Computed values

Calculations on an H atom (of a hydroxyl; nearest O at 0.990 and 1.85 Å; its O has Zn at 1.96 Å (which has 4 O), Zn at 1.99 Å (4 O), Zn at 2.16 Å (5 O)) at an O vacancy holding two H (charge +2; as one H on metal and a hydroxyl; the missing O was bonded to 2 Ga and 1 Zn; nearest metals Ga at 1.8 Å, Zn at 1.9 Å, Ga at 2.4 Å, In at 2.8 Å and Zn at 3.6 Å) in amorphous InGaZnO4 (cooled at 270 K/ps) with HSE06 on r2SCAN geometries (remark: such values missed their lab check, which had only other elements; a learned potential made the glass; includes a lasting rearrangement of the glass) yield a NQCC C_Q for ²H of 0.221 MHz and an electric-field-gradient (EFG) asymmetry η of 0.02.